Computed values

[r²SCAN] intermetallic Co2Sn3Pb (#42), under 8 GPa pressure: calculated bandgap = 0.00 eV
[HSE06] LiInC (lithium indium carbide) (#216): calculated bandgap = 0.82 eV
[HSE06] intermetallic Pd2CuSn4 (#166), (10-10) plane strained biaxially by -0.8%: calculated bandgap = 0.00 eV
[sX-LDA] Cs2NiF5 (cesium nickel fluoride) (#123), -3.6% uniaxial deformation along [001]: calculated bandgap = 3.38 eV
[rVV10] Au2Tl2I3Br5 (#1), (001) plane strained biaxially by +1.5%: calculated bandgap = 0.35 eV
[HSE06] In2CoNiSb2 (indium cobalt nickel antimonide) (#160), (10-10) plane strained biaxially by -0.5%: calculated bandgap = 0.00 eV
[PBEsol] intermetallic W2Al (#140), constrained to the Nb2Al lattice: calculated bandgap = 0.00 eV
[LDA] Z-phase TaCrN, (001) plane strained biaxially by +0.75%: calculated bandgap = 0.00 eV
[HSE06] CaMg5Se6 (calcium magnesium selenide) (#12), (100) plane strained biaxially by +0.5%: calculated bandgap = 2.98 eV
[BLYP] Mg2CdZnO4 (magnesium cadmium zinc oxide) (#99), biaxially strained by -4.5% in the (001) plane, cell otherwise fixed: calculated bandgap = 0.42 eV
[r²SCAN] YAu2Ge2 (yttrium gold germanide) (#139): calculated bandgap = 0.00 eV
[HSE06] intermetallic Ba2ZnCdSn2 (#12): calculated bandgap = 0.00 eV
[DD-RSH-CAM] NaBO2 (#36), +3% uniaxial deformation along [010]: calculated bandgap = 9.47 eV
[PBEsol] intermetallic MnPbAl2 (#139), constrained to the MnGaAl2 lattice: calculated bandgap = 0.00 eV
[Hartree-Fock+SOC] Pb2Mg2STe2Se (#38) (remark: doubtful: it relaxed to a cell whose proportions differ from the given one's by over 8%): calculated bandgap = 5.51 eV
[r²SCAN] K2CaCdSb2 (potassium calcium cadmium antimonide) (#115): calculated bandgap = 1.10 eV